DFT results

C7H12Cl3NO4 (P-1) by r2SCAN+rVV10 => average electron effective mass 5.90 m_e
C14H24CuN2O10S4 (P-1) by r2SCAN+rVV10 => mh* (∥ b) 6.2 m_e, m*h (13° off [101̄]) 44 m_e